Computed values

At the HSE06 ΔSCF level, a Si atom (bonded to 2 O at 1.64 to 1.65 Å and 2 Si at 2.39 to 2.41 Å; 1.6 Å from the defect's centre; 1.4 Å into the Si from the interface) at a regular Si-Si bond with added H (charge -1; 1.6 Å into the Si from the interface) in a stack of SiO2 on Si(001) (model 2) (remark: atoms' shifts narrowly missed their lab check; one small model of the interface; the frozen core made Si's shifts 12% too large in test molecules) shows a ΔBE(Si 2p) vs. the interior mean of defect-free Si of 0.64 eV.

According to PBEsol ΔSCF on HSE06 geometries, a Si atom (bonded to 4 O at 1.61 to 1.63 Å; 2.2 Å into the amorphous SiO2 from the SiO2/HfO2 interface nearest the channel's upper face) in a stack of La-doped HfO₂/SiO₂ bilayer on the Si(001) substrate (remark: atoms' shifts narrowly missed their lab check; one small model of the interface; the frozen core made Si's shifts 12% too large in test molecules; includes this model's interface dipole) has an E_B − ⟨E_B⟩ for Si 2p (average taken inside the Si layer) of 3.21 eV, an initial-state Si 2p core-level shift with respect to the average line position in the Si interior of 1.21 eV and a final-state contribution to the Si 2p core-level shift relative to the mean line inside the silicon of 2.00 eV.

At the HSE06 ΔSCF on r²SCAN geometries level, Pt on Si's site in diamond cubic Si (Fd-3m) (charge 0, atom: Si with 3 Si at 2.33 to 2.34 Å and 1 Pt at 2.35 Å, 2.3 Å from the defect) (remark: such values missed their lab check; the ground state's spin is unsure; one k-point can split like atoms by about 0.3 eV; the frozen core may make Si's shifts 10 to 20% too large) shows a Si 2p BE shift vs. pristine crystal of -0.68 eV.

According to HSE06 ΔSCF on r²SCAN geometries, the nitrogen–chlorine complex (N_C–Cl_C) in 4H-silicon carbide (4H polytype, charge 0, on the C site with 4 Si at 1.88 to 1.90 Å, atom: Si with 1 N at 1.78 Å, 2 C at 1.88 Å and 1 Si at 2.33 Å, 1.8 Å from the defect) (remark: such values missed their lab check; the frozen core may make Si's shifts 10 to 20% too large) has a Si 2p binding energy shift with respect to the corresponding site in the pristine bulk of -0.11 eV and a Si 2p XPS chemical shift vs. the mean of all silicon sites in the defect-free crystal of -0.13 eV.

According to r²SCAN ΔSCF on HSE06 geometries, a Si atom (bonded to 1 N at 1.78 Å and 3 C at 1.87 to 1.91 Å; 2.2 Å into the 4H-SiC from the interface) in a stack of nitrided 4H-SiC(11-20)/SiO₂ stack (remark: atoms' shifts narrowly missed their lab check; one small model of the interface; the frozen core made Si's shifts 12% too large in test molecules) has a Si 2p core-level shift with respect to the mean binding energy in the 4H-SiC interior of 0.42 eV.

According to r²SCAN ΔSCF, the fluorine–boron complex (F_O–B_Si) in sinoite (disilicon dinitride oxide) (charge 0, atom: Si with 1 F at 1.61 Å and 3 N at 1.70 to 1.71 Å, 1.6 Å from the defect) (remark: such values missed their lab check; the frozen core may make Si's shifts 10 to 20% too large) has a Si 2p BE shift vs. pristine crystal of 0.26 eV, a Si 2p BE shift due to initial-state effects, relative to the perfect lattice of 0.17 eV and a screening contribution to the Si 2p binding-energy shift with respect to the pristine crystal of 0.09 eV.

At the r²SCAN ΔSCF on HSE06 geometries level, a Si atom (bonded to 1 H at 1.59 Å and 4 O at 1.64 to 1.81 Å; bonded to the added H; 2.4 Å into the amorphous SiO2 from the interface) at interstitial H (charge -1; 0.9 Å into the amorphous SiO2 from the interface) in a stack of amorphous SiO₂ capped with amorphous HfO₂ (remark: atoms' shifts narrowly missed their lab check; one small model of the interface; the frozen core made Si's shifts 12% too large in test molecules; not converged with the cell's size) shows a Si 2p binding energy shift relative to the average inside the defect-free amorphous SiO₂ of -0.38 eV.

At the HSE06 ΔSCF level, a Si atom (bonded to 4 Si at 2.34 to 2.47 Å; 1.3 Å into the Si from the interface) in a stack of Si3N4 on Si(001) (remark: atoms' shifts narrowly missed their lab check; one small model of the interface; the frozen core made Si's shifts 12% too large in test molecules) shows an E_B − ⟨E_B⟩ for Si 2p (average taken inside the Si layer) of -0.02 eV.